Li and B co-doped wurtzite ZnO (25% and 25% of cation sites, respectively), 0 GPa, Zn$_{24}$Li$_{12}$B$_{12}$O$_{48}$ quasirandom supercell, single configuration by hybrid DFT (HSE06) (remark: not checked against measurements) → kt² 3.7 %
amorphous Ga2O3, Ga atom (bonded to 4 O; 3.40 Å from the defect) at an O vacancy (charge +2; the missing O was bonded to 3 Ga; nearest metals Ga at 2.1 Å, Ga at 2.1 Å, Ga at 2.3 Å, Ga at 2.7 Å and Ga at 3.1 Å) by HSE06 on r²SCAN geometries (remark: such values missed their lab check; a learned potential made the glass) → ⁷¹Ga quadrupolar coupling constant C_Q -25.3 MHz